First-principles data

crystal, case, theory, remark, result
hydrolytic splitting of the B(OH)F-OSi(OH)3 cluster (borosilicate glass model) at its B-O linkage by H3O⁺ in acidic aqueous solution, "3 further explicit waters, etchant at 1 mol/L, associative path", ωB97M-V/SMD//B3LYP-D4, "this method missed its lab check; the change with temperature is unreliable; probably too high, as the hydronium must stay beside the bond", "Gibbs energy barrier at 80 °C (largest rise from the reactants or any minimum reached first) 70.9 kJ/mol; log10 of the Eyring rate per bond in s⁻¹ (80 °C, 1 mol/L of etchant) 2.4; Gibbs energy barrier at 160 °C (largest rise from the reactants or any minimum reached first) 88.8 kJ/mol; log10 of the Eyring rate per bond in s⁻¹ (160 °C, 1 mol/L of etchant) 2.2"
Ge–Cl bond cleavage in Ge(OH)3-Cl by H2O in aqueous solution, "3 further explicit waters, in pure water, associative path", ωB97M-V/SMD//B3LYP-D4, this method missed its lab check; the change with temperature is unreliable, "Gibbs energy barrier at 80 °C (largest rise from the reactants or any minimum reached first) 38.8 kJ/mol; log10 of the Eyring rate per bond in s⁻¹ (80 °C, in pure water) 7.1; Gibbs energy barrier at 160 °C (largest rise from the reactants or any minimum reached first) 54.4 kJ/mol; log10 of the Eyring rate per bond in s⁻¹ (160 °C, in pure water) 6.4"